First-principles data

ωB97M-V//ωB97X-D3(BJ) predicts that the gas-phase dissociative ionization e⁻ + GaMeF → GaMe⁺ + F + 2 e⁻ (remark: not checked against measurements) has a thermochemical threshold energy at 0 K of 11.79 eV.
DD-PBE0 gives oxygen vacancy (V_O) in amorphous InGaZnO4 quenched at 3 K/ps (168-atom cell, configuration 1, Fermi energy at the conduction band edge, ½O2 reference) (remark: a learned potential made the glass; not checked against measurements; corrected for the glass's own relaxation) a formation energy at the most stable site (charge +2) of 3.05 eV.
HSE06 on r²SCAN geometries (VASP) gives the As vacancy at the antiphase boundary on (110) in GaAs in F-43m (after sliding sideways from the ideal structure, charge +1, relative to its site in the bulk) (remark: not checked against measurements; the reference site may not be converged) a site energy (1.1 Å from the fault's middle, beside 1 As and 3 Ga) of -0.978 eV and a site energy (3.0 Å from the fault's middle, beside 4 Ga) of -0.183 eV.
HSE06-D3(BJ)//r²SCAN+rVV10 predicts that tris(dimethylamino)silane adsorbed on a full inhibitor layer of (dimethylamino)trimethylsilane (bound by SiMe3(NMe2) + H* → SiC3H9* + C2H7N; 2.8 per nm²) on a-SiO2 (4.1 OH/nm²) (lateral cell area: 1.45 nm²) (remark: not checked against measurements; one patch of a glass that a learned potential made; the slab has a lower form) has a molecular adsorption energy (negative if bound) of -0.67 eV.
HISS gives interstitial N (N_{i}) in monoclinic hafnium oxide (net magnetization 0 μB (q = -1), 1 μB (q = -2)) (remark: a lower electronic state was found; one charge is never the lowest (negative U); the host also self-traps holes; such values missed their lab check) a vertical emission energy if radiative (hole capture at charge -2) of 1.74 eV.
HSE06 on r²SCAN+rVV10 geometries gives vacancy-compensated Sb-doped Pca2₁ Hf0.5Zr0.5O2, Sb on 6.25% of cation sites and vacancies on 1.56% of O sites (stress-free, one Hf15Zr15Sb2O63 SQS, most favourable unconstrained ferroelectric reversal path identified in a cell of 32 f.u.) (remark: not checked against measurements) a switching barrier of 42.7 meV per formula unit.
harmonic transition-state theory on optB88-vdW//rev-vdW-DF2 gives the elementary step CH3CCH* + * → CH3CC* + H* on Al3Ti(110) with Al termination (remark: the same calculation in rev-vdW-DF2 missed its lab check on barriers) a log10 of the forward rate constant in s⁻¹ (200 °C) of 5.2, a log10 of the forward rate constant in s⁻¹ (300 °C) of 6.8, a log10 of the forward rate constant in s⁻¹ (400 °C) of 7.9, a log10 of the backward rate constant in s⁻¹ (300 °C, per site at unit coverages) of 10.2 and a log10 of the reaction probability per collision from the gas (300 °C) of 0.0.
a mean-field microkinetic model on rev-vdW-DF2 (worse than guessing on published processes) predicts that thermal ALD of TiSi2 on Si-terminated C54-TiSi2(111) using a TiCl4/SiCl4/H2 pulse sequence (doses: 10 Pa for 2 s then 100 Pa for 10 s then 100 Pa for 10 s, with 5 s purges) (remark: this model missed its lab check; saturation is unsure, as dense layers rebuild the surface; no growth of TiSi2; that may be false, as this functional puts deposition too far uphill) has a net Si growth per cycle (200 °C) of 0.00 atoms/nm², a net Ti growth per cycle (200 °C) of 0.00 atoms/nm², a net Si growth per cycle (300 °C) of 0.00 atoms/nm², a net Ti growth per cycle (300 °C) of 0.00 atoms/nm², a net Si growth per cycle (400 °C) of -0.30 atoms/nm² and a net Ti growth per cycle (400 °C) of -0.15 atoms/nm².
DFT-r2SCAN gives a Ta atom (bonded to 6 N at 2.12 to 2.41 Å; 2.0 Å into the electrode from the electrode's outer plane) in a stack of a-HfO2 between two TaN(001) contacts (remark: one small model of the interface) a Bader charge of Ta (ground state) of 1.71 e.
optB88-vdW//rev-vdW-DF2 gives the reaction between adsorbed CpTiCl3 and adsorbed AlH2 to form adsorbed CpTiCl2 and AlH2Cl on γ-TiAl(110) with Al termination (remark: this method puts whole depositions too far uphill; a bond is so stretched that an adsorbate may be little more than its pieces) a reaction energy (each species adsorbed separately) of -1.20 eV.
r²SCAN-D4//ωB97X-D3(BJ) gives F-atom loss on electron ionization of gaseous TaHF (products: TaH⁺ + F + 2 e⁻) (remark: not checked against measurements; a ground state's spin is unsure) a thermochemical threshold energy at 0 K of 13.73 eV.
optB88-vdW//rev-vdW-DF2 predicts that the reaction SiCl3CH2CHCH2* → SiCl2CH2CHCH2* + Cl* on Si-terminated CoSi2(111) (remark: the same calculation in rev-vdW-DF2 missed its lab check) has an activation barrier from the adsorbed reactant of 1.01 eV and an energy of the transition state relative to the gas-phase reactant of 0.30 eV.
r²SCAN+rVV10 gives the reaction Si-O + H2 → Si-H + H-O of one molecule with one Si-O bond in Si32C16O48H32 model of organosilicate glass (SiCOH) in which one bridge in four is CH2 (at one 1.62 Å bond picked for a low product, with the attacked Si bonded to 4 O, and the leaving O to 2 Si at an angle of 162° to the bond, at the transition state) (remark: the glass is a bond-switching model) an imaginary wavenumber with the rest of the glass held still of 948 cm-1, a distance from the attacked Si to the leaving O of 1.88 Å, a distance from the attacked Si to the molecule's attacking H of 1.68 Å, a distance from the molecule's attacking H to the transferred H of 1.14 Å and a distance from the leaving O to the transferred H of 1.12 Å.
r²SCAN+rVV10 gives the reaction AlCl3(g) → AlCl2* + Cl* (dissociative adsorption; AlCl2 goes to the Si atom and Cl to the C atom) at an atom of a step's edge and a top atom bonded to it (bare Si and bare C) on otherwise H-covered 4H-SiC(000-1) with bilayer steps (2.62 nm² cell) a length of the new Al-Si bond in the product of 2.45 Å and a length of the new Cl-C bond in the product of 1.85 Å.
r²SCAN+rVV10 predicts that vacancy-compensated Ca-doped Pca2₁ Hf0.5Zr0.5O2, Ca on 6.25% of cation sites and vacancies on 3.12% of O sites ((001) thin film under 0% biaxial strain, one quasirandom Hf15Zr15Ca2O62 supercell) (remark: not checked against measurements) has a lattice constant a of 5.257 Å, a lattice constant b of 5.045 Å and a lattice constant c of 5.104 Å.
r²SCAN+rVV10 predicts that the reaction Si-N + HF → Si-F + H-N of one molecule with one Si-N bond in amorphous SiOCN with 11% H (modelled as Si40O40N18C10H14) (at one 1.72 Å bond picked as typical, with the attacked Si bonded to 2 O and 2 N, and the leaving N to 3 Si at angles of 118° and 118° to the bond, with the molecule beside it, before it reacts) (remark: the glass is a bond-switching model) has a Bader charge of the attacked Si of 3.19 e, a Bader charge of the leaving N of -2.33 e, a Bader charge of the molecule's F of -0.80 e and a Bader charge of the transferred H of 0.70 e.
HSE06-D3(BJ)//r²SCAN+rVV10 gives the reaction [C2H3O2]* + Ru(tmm)(CO)3 → [C2H3O2]Ru(tmm)(CO)2* + CO (Ru(tmm)(CO)3 = tricarbonyl(trimethylenemethane)ruthenium) at a full inhibitor layer of acetic acid (bound by AcOH + NH2* → C2H3O2* + NH3; 4.3 per nm²), less one molecule per cell, on amorphous Si3N4 with 4.3×10¹⁴ cm⁻² NH2 and 4.3×10¹⁴ cm⁻² NH (lateral cell area: 1.16 nm²) (remark: not checked against measurements; its edge-sharing tetrahedra may be unusually reactive; one patch of a glass that a learned potential made; the slab has a lower form) a reaction energy (from the separated reactants to the adsorbed products) of 0.61 eV and a reaction energy (from the separated reactants to the separated products) of 0.92 eV.
CCSD(T)//ωB97X-D3(BJ) gives O atom elimination from SeOCl2 upon gas-phase electron capture to leave the SeCl2⁻ anion (remark: not checked against measurements) a thermochemical threshold energy at 0 K of 1.32 eV.
DFT-r2SCAN gives an In atom (bonded to 5 O; 2.95 Å from the defect) at interstitial H (charge -1; as a hydroxyl; nearest metals In at 2.4 Å, In at 2.5 Å, In at 2.9 Å, Ga at 2.9 Å and Ga at 3.3 Å) in a-InGaZnO (In:Ga:Zn = 3:1:1) (remark: not checked against measurements; a learned potential made the glass; metals trap two of the electrons, and in HSE06 such forms are almost never as stable as charge +1; without the cell's charged background, about 0.2 eV higher per unit of positive charge; with the core hole its sign may differ) an initial-state In 1s binding-energy shift (relative to its element's mean in the defect-free film) of -0.13 eV and an initial-state In 1s binding-energy shift (relative to the same atom without the defect) of 0.05 eV.
ωB97M-V//ωB97X-D3(BJ) predicts that gaseous ReI (name: rhenium monoiodide) has a Re 6s share of the extra electron's orbital in the relaxed anion of 74 %, a Re 5d share of the extra electron's orbital in the relaxed anion of 17 %, a I 5p share of the extra electron's orbital in the relaxed anion of 5 %, a share of the extra electron's orbital in the relaxed anion that lies outside the free atoms' occupied shells of 4 % and a root-mean-square radius of the extra electron's orbital in the relaxed anion of 2.1 Å.
ωB97M(2)//PBE0-D3(BJ) gives the gas-phase reaction Ta(NMe2)5 + H2S → Ta(NMe2)4(SH) + HNMe2 (remark: not checked against measurements; the barrier from the reactants' complex may be much higher) an activation enthalpy at 298 K (one step, from separated reactants) of 10.4 kJ/mol.
DFT-r2SCAN gives V_O–N complex near the a-Al2O3/a-InGaZnO4 interface (2.4 angstroms inside the InGaZnO4 (amorphous) from interface 1) (remark: one site in one model; a nearby site is lower; a lower state of another sort isn't counted; a lower structure may be missing; includes a wider rearrangement of the stack; its depth differs with its charge; not checked against measurements) a binding energy (positive if bound) relative to a free N atom (Fermi level at the VBM of amorphous InGaZnO4) of 3.48 eV and a binding energy (positive if bound) relative to a free N atom (Fermi level at mid-gap of amorphous InGaZnO4) of 2.73 eV.
PBE0-D3(BJ)/SMD//B3LYP-D4 gives H3PO4-mediated Si–N bond scission by water at the Si(OH)2-NH unit of the Si(OH)2NH(SiH2NH)2 ring (silicon nitride cluster model, aqueous phase) (3 extra explicit H2O, [etchant] = 1 M, associative alternative to the lowest pathway found) (remark: this method missed its lab check; ωB97M-V's Si-N barriers are far below those from measured etch rates) a Gibbs energy barrier at 25 °C (largest rise from the reactants or any minimum reached first) of 45.7 kJ/mol.
HSE06 + transition-state theory with a kT/h prefactor gives an unsaturated bond on a Ge atom bonded to three other Ge atoms, close to the interface of GeO2 on Ge(001), model 2 (0.2 Å into the Ge from interface 2, total charge 0, reaction: Ge• + H2 → Ge-H + H) (remark: one path at one site in one model; the released atom ends up bonded, not free; not checked against measurements) a log10 of the zero-point-corrected forward rate per second (at 125 °C) of -3.3, a log10 of the zero-point-corrected forward rate per second (at 400 °C) of 3.6, a log10 of the zero-point-corrected reverse rate per second (at 125 °C) of -1.3 and a log10 of the zero-point-corrected reverse rate per second (at 400 °C) of 4.8.